Simulation summary

Task: estimate the r2SCAN ΔSCF on r2SCAN+rVV10 geometries result for a surface Zn atom (bonded to 4 O; 1.3 Å below the adsorbate-free surface's top heavy atom; one of 2 alike) beside intact adsorbed N2H4 on hydroxylated wurtzite ZnO(0001) (5.6 bridging OH/nm²) (at a coverage of 0.92/nm²) (remark: the slab has an unscreened polarization field; a bond of the surface opens).
Answer: final-state relaxation term in BE(Zn 2p3/2) − BE(substrate Zn 2p3/2) 0.26 eV